formula	space group	system	theory	remark	result	experiment
In3Rh2Sc3	P-62m	-	r2SCAN+rVV10	-	bulk elastic modulus 104 GPa	-
corundum (aluminium oxide)	-	(0001) facet	HSE06, as a correction to r2SCAN+rVV10	-	ionization potential from the HSE06 hybrid functional 7.50 eV; hybrid-functional (HSE06) electron affinity at the most stable facet -0.33 eV	Al2O3 (phase not stated): electron affinity = 1.92 eV
Sc6FeSb2	P-62m	(10-10) surface	the study of a molecule's splitting in DFT (r2SCAN, on a path from the gas that only a learned potential relaxed)	on (10−10)	r2SCAN activation energy for H2 dissociation from the gas phase 0 eV	-
AgIn3P2Te2	P-4m2	-	G0W0 from r2SCAN	-	computed G₀W₀ gap 0.72 eV	-
InIrO4	P2_1/c	-	r2SCAN+rVV10	-	volume 11.7 Å^3/atom	-
Ag2Ga2SeTe3	C2	-	r2SCAN+rVV10	-	formation energy -0.35 eV per atom	-
C2ScZr	R-3m	-	DFT (r2SCAN)	-	volume 13.0 Å^3/atom	-
tristrontium dinitride	Ia-3	-	r2SCAN+rVV10	-	net magnetization 0.00 Bohr magnetons per atom	-
AgAlP2S6	C2	(001) surface	r2SCAN+rVV10	-	valence band maximum below the vacuum level 6.03 eV	-
NdCrO3	Pnma	-	r2SCAN+U	4f moments left out	net magnetization 0.00 Bohr magnetons per atom	-
Ho2MgTe4	Fd-3m	interstitial H	the study of a defect (r2SCAN+rVV10, against HSE06's band edges)	-	defect formation energy for a midgap Fermi level, minimized over the allowed atomic chemical potentials 1.63 eV	-
InSe3Si	P-31m	-	DFT (r2SCAN)	-	formation energy -0.62 eV per atom	-
RuO4	P-43n	Cr on Ru's site	r2SCAN+rVV10, against HSE06's band edges	-	donor transition level below the conduction band minimum 1.53 eV; acceptor energy level EA measured from the top of the valence band 3.47 eV; energy separation between the deepest defect level and the nearest band edge 1.53 eV	-
HfO4Sn	Cmmm	-	hybrid DFT (HSE06)	-	computed lowest direct bandgap 4.17 eV; bandgap calculated with spin–orbit coupling (SOC) 4.17 eV	-
GaLaSe2	R-3m	-	DD-r2SCANH with spin-orbit coupling	-	offset of the lowest direct gap above the band gap computed with DD-r²SCANH 0.76 eV	-
N4ScTi5	C2/m	(11-2) facet	DFT (r2SCAN)	-	work function 3.25 eV	-
HfNZr2	C222_1	(131) facet	DFT (r2SCAN)	-	surface energy 2.00 J/m2	-
CaSe2Sn	R-3m	-	hybrid DFT (HSE06)	-	computed lowest direct bandgap 1.45 eV; bandgap calculated with spin–orbit coupling (SOC) 1.39 eV	-
Mg2P2Se6	R-3	-	HSE06+D3	-	computed lowest direct bandgap 3.00 eV; bandgap calculated with spin–orbit coupling (SOC) 2.98 eV; density ρ 4.33 g cm⁻³; formation energy with respect to competing phases -91 meV atom⁻¹	-
CrF6Mo	R-3	-	r2SCAN+U	-	net magnetization 0.00 Bohr magnetons per atom	-
Al7InN8	Cm	-	the study of doping limits (r2SCAN, against HSE06's band edges)	-	n-type Fermi-level limit below EC 0.14 eV; lowest Fermi level attainable by p-type doping, referenced to the VBM 0.13 eV	-
B1 yttrium monoarsenide	-	no spin	r2SCAN+rVV10	-	formation energy -1.83 eV per atom	YAs (NaCl structure, Fm-3m): formation enthalpy = -77.4 kcal/mol
Ba8O48Sr8Ti15Zr	Imm2	-	r2SCANh	-	formation energy -3.45 eV per atom	-
delta-AuSn	P63/mmc	(11-23) surface	DFT (r2SCAN)	-	surface energy 0.67 J/m2	-
MgSnSb2	I-42d	-	HSEsol	-	net magnetization 0.00 Bohr magnetons per atom	-
AlFe2Pt3	P4/mmm	-	DFT (r2SCAN)	-	mean surface energy of the equilibrium morphology 1.73 J/m2; flatness of the equilibrium crystal shape 1.04; elongation of the crystal's equilibrium form 1; sphericity of the equilibrium crystal shape 0.91; energy of formation for a particle 5 nanometres in size -0.384 eV per atom	-
cadmium tin diphosphide chalcopyrite	-	-	r2SCAN+rVV10	-	computed lowest direct bandgap 0.82 eV	band gap = 1.17 eV (chalcopyrite, direct, lowest interband transition A)
Al8SbAs7	F-43m	-	DFT (r2SCAN)	-	electronic part of the relative permittivity at the r²SCAN level 8.53	-
ErNiSn	Pnma	(101) facet, no spin	DFT (r2SCAN)	-	work function 3.34 eV	-
Au4Cu3Pd	P4/mmm	(110) facet	DFT (r2SCAN)	-	work function 4.97 eV	-
AuZr	P4/mmm	-	DFT (r2SCAN)	-	mean energy for a set of vacant lattice sites 1.59 eV	-
spinel ZnGa2O4	Fd-3m	-	r2SCAN+rVV10	-	electron DOS mass 0.26 m0; DOS effective mass md* for holes 13.07 m0; smallest vertical gap to the next band up among states near the conduction band edge 3.51 eV; m*e along the lightest axis 0.27 m0; m*e along the heaviest axis 0.27 m0; absolute CBM offset between spin channels 0.00 eV	-